Calculated properties

With GGA-PBEsol, we obtain for CoNi₂Si₆ (space group P3̄m1) a DOS near EF (about ±0.4 eV) of 0.206 states/eV per atom.
With rev-vdW-DF2, we obtain for a Bi-for-Te substitution (Bi_Te) in NbWS₃Te (space group P3m1) (+0.8% biaxial strain in the (0001) plane (indexed on the ordered cell), 1 in 4) (remark: doubtful) a DOS near EF (about ±0.4 eV) of 0.539 states/eV per atom.
Calculations on TiFe (space group Pm-3m) with GGA-PBEsol yield a DOS near EF (about ±0.4 eV) of 0.401 states/eV per atom.
Calculations on a neutral Ti vacancy (V_Ti) in ordered Hf₀.₅Ti₀.₅C (space group R3̄m) (28-site supercell) with GGA-PBE yield a DOS near EF (about ±0.4 eV) of 0.285 states/eV per atom.
Calculations on Mg₂YLu₃ (space group C2) with r2SCAN+rVV10 yield a DOS near EF (about ±0.4 eV) of 1.198 states/eV per atom.
Calculations on a neutral Ga vacancy (V_Ga) in Heusler LiPd₂Ga (32-site supercell) with LAK (remark: doubtful) yield a DOS near EF (about ±0.4 eV) of 0.282 states/eV per atom.
Calculations on a Mn-for-Cu substitution (Mn_Cu) (next to 6 Cu and 6 Rh) in Rh₃AgCu₄ (space group P3m1) (doped with 25% manganese) with LDA yield a DOS near EF (about ±0.4 eV) of 0.828 states/eV per atom and a total spin moment ms of the cell of 0.001 μ_B.
Calculations on IrCuAl4 (space group I422) with SCAN yield a DOS near EF (about ±0.4 eV) of 0.384 states/eV per atom.